DFT results

* CaCl2 [Pbcn, No. 60], sodium at the calcium position, 1 out of 8: DFT (LDA) total spin magnetic moment of the cell 0.903 μ_B, largest single-site spin moment (m_max) 0.120 μ_B